Computed values

| compound | method | Hirshfeld charge on the Sc in the first product [e] | N-H distance (new bond in the second product) [Å] | N-H Mayer bond order (new bond in the second product) | Hirshfeld charge on the N in the second product [e] |
|---|---|---|---|---|---|
| gas-phase abstraction Sc(N(CH3)2)3 + NH2 → Sc(CH3NCH2)(N(CH3)2)2 + NH3 | ωB97X-D3(BJ) | 0.60 | 1.01 | 1.00 | -0.33 |